Computed values

* YCmSe$_3$ (Cmcm): r²SCAN+rVV10 net magnetisation 0.00 μB per formula unit
* CmIrO$_4$ (P2$_1$/c): r²SCAN net magnetisation 5 μB per formula unit, magnetisation μ$_{0M}$ 0.77 T, spin polarization at E$_F$ 93 %
* FrCuCm$_2$S$_4$ (Cmcm): r²SCAN+rVV10 net magnetisation 0.00 μB per formula unit
* Pt$_2$Cm$_2$O$_7$ (Fd-3m): r²SCAN net magnetisation 0.00 μB per formula unit
* Sr$_2$CmNbO$_6$ (P2$_1$/c): r²SCAN net magnetisation 0.00 μB per formula unit
* Am4CmN5 (I4/m): r²SCAN net magnetisation 31 μB per formula unit, magnetisation μ$_{0M}$ 2.30 T, spin polarization at E$_F$ 100 %
* Ca2CmO4 (Pbam): r²SCAN net magnetisation 0.00 μB per formula unit
* KCmSiSe4 (P21): r²SCAN+rVV10 net magnetisation 0.00 μB per formula unit
* Sr$_2$CmRuO$_6$ (P2$_1$/c): r²SCAN net magnetisation 4 μB per formula unit, magnetisation μ$_{0M}$ 0.33 T
* Ba$_4$CmIr$_3$O$_{12}$ (C2/m): r²SCAN net magnetisation 0.00 μB per formula unit
* Cm$_2$O$_2$(CN$_2$) (P-3m1): r²SCAN net magnetisation 0.00 μB per formula unit
* Cu$_6$CmO$_8$Cl (Fm-3m): r²SCAN net magnetisation 7 μB per formula unit, magnetisation μ$_{0M}$ 0.41 T, spin polarization at E$_F$ 89 %
* CuCmOTe (P4/nmm): r²SCAN net magnetisation 0.00 μB per formula unit
* Ra2ScCmO6 (Fm-3m): r²SCAN net magnetisation 5 μB per formula unit, magnetisation μ$_{0M}$ 0.37 T, spin polarization at E$_F$ 100 %
* CmFeC$_2$ (Amm2): r²SCAN net magnetisation 0.00 μB per formula unit
* Fr$_2$AgCmF$_6$ (Fm-3m): r²SCAN net magnetisation 7 μB per formula unit, magnetisation μ$_{0M}$ 0.39 T
* UCm2N4 (Pbam): r²SCAN net magnetisation 0.00 μB per formula unit
* CmAs (Fm-3m): r²SCAN+rVV10 net magnetisation 7 μB per formula unit, magnetisation μ$_{0M}$ 1.58 T, spin polarization at E$_F$ 70 %
* Gd$_3$Fe$_4$CmO$_{12}$ (Pm): r²SCAN+U net magnetisation 0.00 μB per formula unit
* Fr$_2$RbCmCl$_6$ (Fm-3m): r²SCAN+rVV10 net magnetisation 7 μB per formula unit, magnetisation μ$_{0M}$ 0.22 T
* GdCmV$_2$O$_8$ (I-4m2): r²SCAN net magnetisation 0.00 μB per formula unit
* Cs$_2$CmF$_6$ (P-3m1): r²SCAN net magnetisation 6 μB per formula unit, magnetisation μ$_{0M}$ 0.38 T
* Sr$_3$RhCmO$_6$ (R-3c): r²SCAN net magnetisation 0.00 μB per formula unit
* K3CmV2O8 (P21/m): r²SCAN net magnetisation 0.00 μB per formula unit